r2SCAN+rVV10 predicts that the orthorhombic SiS$_{2}$(010) surface has a surface energy γ of 0.13 J m-2. r2SCAN+rVV10 gives CuAlTe2 (P21/c) a rigidity modulus of 31 GPa and a Young modulus of 77 GPa. r2SCAN meta-GGA gives Sn$_{4}$B$_{2}$O$_{11}$ (P$\bar{1}$) a formation energy of -2.02 eV/atom. r2SCAN meta-GGA predicts that K3Sr2Ca2Bi3F20 (Amm2) has a magnetic moment of 0.00 μB per atom. r2SCAN meta-GGA gives Tm$_{2}$CrO$_{6}$ (C2/c) an atomic volume of 11.7 Å³/atom. r2SCAN meta-GGA predicts that GdCuGe24Si32P5H (P1) has a D$_{calc}$ of 3.78 g/cm^3, a decomposition energy ΔE$_{d}$ (compound minus competing phases) of 68 meV/atom and a cohesion energy of 4.23 eV/atom. r2SCAN+rVV10 predicts that Li2NiGe (F-43m) has a formation energy of -0.34 eV/atom. r2SCAN meta-GGA predicts that CoNi$_{2}$OsRhPt$_{4}$ (I4mm) has an atomic volume of 13.6 Å³/atom.